First-principles data

Calculations on As3Ga2In2Sb (C2, #5) with HSE06 yield a theoretical bandgap energy of 0.54 eV. With optB88-vdW, we obtain for Ca2GeSe4 (Ama2, #40) a theoretical bandgap energy of 1.65 eV.